First-principles data

[HSE06 hybrid DFT] Fe5O8 (C2/m, #12): magnetic moment = 1.38 μB per atom